Simulation summary

Within r²SCAN with semicore states, an O atom (bonded to 3 In at 2.06 to 2.11 Å) (the lower in coupling of 2 such) in amorphous In-Ga-Zn oxide (In:Ga:Zn = 10:1:1) (defect-free, quenched sample 1) (remark: such values missed their lab check; a learned potential made the glass) is found to have a ¹⁷O quadrupolar coupling constant C_Q of 5.16 MHz.